Calculated properties

## monoclinic ordered Ge0.25Si0.75O2 (P2/m)
rev-vdW-DF2 results
effective mass of electrons: 0.46 mₑ

## monoclinic Ga3Al3As5Sb (Cm), +2% equibiaxial strain in (001)
RPBE results
effective mass of electrons: 0.07 mₑ

## zeta-Nb2O5
PBE results
effective mass of electrons: 1.19 mₑ
measured: Nb2O5 (phase not stated): electron mass = 3 m_e (density-of-states)

## CdInAlO4 (R3m), +1.6% biaxial strain in the (11-20) plane
r2SCAN results
effective mass of electrons: 0.25 mₑ

## monoclinic ordered AlP0.6As0.4 (Cm)
PBE+D3(BJ) results
remark: doubtful
effective mass of electrons: 0.32 mₑ

## 4H-SiC, +1.6% equibiaxial strain in (11-20)
PBE results
effective mass of electrons: 0.35 mₑ
measured: unstrained SiC (4H, P63mc): electron mass = 0.36 m_e (conductivity)

## rhombohedral Mg2GeSiO6 (R3)
mBJ results
effective mass of electrons: 0.49 mₑ

## monoclinic Y2ScGaN4 (Cm), in the unit cell of Y2ScInN4
r2SCAN results
remark: doubtful: a control may not isolate what it is meant to, or may not be quite as described
effective mass of electrons: 0.40 mₑ

## tetragonal SrPbHf2O6 (P4/mmm)
PBEsol results
remark: doubtful
effective mass of electrons: 0.46 mₑ

## tetragonal RuIn3 (P42/mnm), ε_[001] = -1.5%, uniaxial
r2SCAN results
effective mass of electrons: 0.69 mₑ

## MgSbF5 (P21/c), +1.6% biaxial strain in the (010) plane
r2SCAN results
effective mass of electrons: 0.91 mₑ

## gamma-GaSe (R3m), -2% biaxial strain in the (0001) plane
PBE+D3 results
effective mass of electrons: 0.13 mₑ
measured: unstrained GaSe (hexagonal, P63/mmc): electron mass = 1.6 m_e (along c)

## orthorhombic Pb2ZrHfO6 (Pmm2)
PBE results
effective mass of electrons: 0.33 mₑ

## orthorhombic Pt3HgO6 (Cmmm)
r2SCAN results
effective mass of electrons: 5.69 mₑ

## orthorhombic Zn3Pb5O8 (Imm2)
vdW-DF-C09 results
remark: doubtful: it relaxed to a cell whose proportions differ from the given one's by over 8%
effective mass of electrons: 0.44 mₑ

## monoclinic La2Lu2N3F3 (Pm)
PBEsol results
effective mass of electrons: 0.73 mₑ

## K2ZnH2Br2 (P4/mmm)
r²SCAN+D3(BJ) results
effective mass of electrons: 0.53 mₑ

## orthorhombic SiO2 (Pna21), ε_[001] = -1.5%, uniaxial
PW91 results
effective mass of electrons: 0.69 mₑ
measured: SiO2 (amorphous): electron mass = 0.5 m_e (film, tunnelling effective mass, thermally grown thin oxide, Fowler-Nordheim tunnelling)

## rhombohedral Zn2SnSiO6 (R3), +2.4% (0001) biaxial strain, out-of-plane dimension fixed
PBE results
effective mass of electrons: 0.23 mₑ

## PbSi5N8 (R-3m)
PBEsol results
effective mass of electrons: 0.29 mₑ

## orthorhombic SrZrO3 (Amm2)
GLLB-SC results
effective mass of electrons: 0.80 mₑ

## Mo2SeS3 (P3m1), +1.6% biaxial strain in the (0001) plane
GLLB-SC results
effective mass of electrons: 0.57 mₑ

## trigonal Cu2GaScO4 (P-3m1)
LDA (VWN) results
effective mass of electrons: 0.47 mₑ

## orthorhombic ordered W0.75Mo0.25S2 (Imm2), +0.75% equibiaxial strain in (010)
PBE+D3(BJ) results
remark: doubtful
effective mass of electrons: 0.57 mₑ

## emplectite CuBiS2, +3.6% (001) biaxial strain, out-of-plane dimension fixed
RPBE results
effective mass of electrons: 0.44 mₑ

## Li2PtH4 (I4/mmm)
PBEsol results
effective mass of electrons: 0.35 mₑ

## monoclinic Sr2HfTiO6 (C2/m), in the unit cell of Sr2HfSnO6
r2SCAN results
remark: doubtful
effective mass of electrons: 0.82 mₑ

## WMoO6 (Amm2), at 6 GPa
GLLB-SC results
remark: doubtful
effective mass of electrons: 0.54 mₑ

## rhombohedral In5Cl9 (R-3c)
vdW-DF2 results
effective mass of electrons: 0.59 mₑ

## rhombohedral ordered In1.5Ga0.5S3 (R3), -1.5% equibiaxial strain in (0001)
r2SCAN results
effective mass of electrons: 0.11 mₑ

## monoclinic RbKH4N2 (Pm), ε_[100] = +0.75%, uniaxial
LDA results
effective mass of electrons: 0.39 mₑ

## trigonal ordered Cd0.5Zn0.5Te (P3m1)
PBEsol results
effective mass of electrons: 0.07 mₑ